DFT results

When a free-standing (111) film of 6 cation layers cut from polar orthorhombic (Pca21) Hf0.5Zr0.5O2 (polar axis c, Hf and Zr in alternate planes, with 1 × (OH⁻ added on the positive face and H⁺ added on the negative face), doped with 2 Y for Hf and 1 O vacancy per 45 Å² cell, dopants in the middle layers) is calculated with LDA on r2SCAN+rVV10 geometries (remark: not checked against measurements; the doped film is only metastable), the solution energy with chemical potentials set by bixbyite-type Y2O3 and m-HfO2 is 0.213 eV per Y.

We ran r2SCAN on an In atom (bonded to 6 O at 2.12 to 2.50 Å) (the lower in coupling of 2 such) in a-In–Ga–Zn–O with cation ratio In:Ga:Zn = 10:1:1 (defect-free, quenched sample 6) (remark: such values missed their lab check, which had only other elements; a learned potential made the glass) and found that its ¹¹⁵In NMR quadrupolar coupling parameter C_Q is -245 MHz and its EFG tensor asymmetry is 0.83.

When Na impurity in hexagonal TaN in P-62m, no. 189 (rich limits set by the pure elements or spontaneous vacancies, ignoring other compounds) is calculated with RPBE on r2SCAN geometries (remark: the same calculation in r2SCAN missed its lab check; may not be converged with the cell's size; this route is in doubt), the activation energy for Ta-vacancy-mediated diffusion at equilibrium under Ta-rich conditions, referenced to the most stable site is 6.38 eV and the N-rich equilibrium activation enthalpy of diffusion via V_Ta, with its most stable site as the zero of energy is 4.41 eV.

We ran r2SCAN on an additional N atom in a-Ta50N32O18 (in one cell, at the most stable site, with nearby atoms Ta 1.98, Ta 2.01, Ta 2.10, Ta 2.16 Å away) (remark: a most stable site has a host atom moved to another place, and a lower one may have been missed; a learned potential made the glass) and found that its QTAIM charge on N is -1.63 e, its approximate volume change per added N atom is 12.4 Å³ and its max. host atom displacement (N moves most) is 2.75 Å.